First-principles data

When monoclinic Ni3 Pd1 Si2 Y4 (Cm, no. 8) is calculated with MS-B86bl, the average DOS within approximately ±0.4 eV of the Fermi level is 0.658 states/eV per atom.
When the tetragonal Ba1 Ca2 Mg1 (110) surface (P4/mmm, no. 123) (slab thickness = 8.3 Å) is calculated with r2SCAN, the WF is 2.47 eV.
We ran PET-OMat-S (machine-learned potential) on Pb(Sn) in tetragonal Ga2 Mg1 N4 Sn1 (I-42m, no. 121) (sublattice concentration 1/4) and found that its substitution energy E_sub is 1.90 eV.
We ran MACE-MPA-0 (machine-learned potential) on Fe4Ir4Mn4Al3Ga (P-43m) and found that its V/N is 13.5 A^3/atom.
When Nᵢ× in monoclinic C1 N1 Ta4 (C2/m, no. 12) (36-atom supercell) is calculated with PBEsol, the average DOS within approximately ±0.4 eV of the Fermi level is 0.351 states/eV per atom.
We ran SevenNet-0 (machine-learned potential) on tetragonal Fe2 Ga1 Ti3 (P4/mmm, no. 123) and found that its formation energy is -0.46 eV per atom.
When Sn(Al) (next to 4 As) in monoclinic Al3 As3 In1 Sb1 (Pm, no. 6) (sublattice concentration 1/12) is calculated with PET-OMat-S (machine-learned potential), the substitution energy E_sub is 1.02 eV.
When Ta(Zr) in tetragonal Ca1 Cu2 Zr1 (P4/mmm, no. 123) (sublattice concentration 1/8) is calculated with BEEF-vdW (remark: doubtful: it includes the strain energy of another functional's geometry), the substitution energy E_sub is 1.10 eV.
When Zr3NbN4 (R-3m) is calculated with r2SCAN, the lattice parameter along the a axis is 3.220 Å and the c lattice constant is 31.27 Å.
When orthorhombic Fe7 Mn1 (Cmmm, no. 65) is calculated with MACE-MPA-0 (machine-learned potential), the V/N is 11.7 A^3/atom.
When S(O) in orthorhombic La5 O1 Si3 (Fmmm, no. 69) (sublattice concentration 1/4) is calculated with HSE06, the substitution energy E_sub is 2.88 eV.
When the (100) surface of Ir3Ni (I4/mmm) (9.4 Å film) is calculated with r2SCAN, the surface formation energy is 3.02 J/m^2.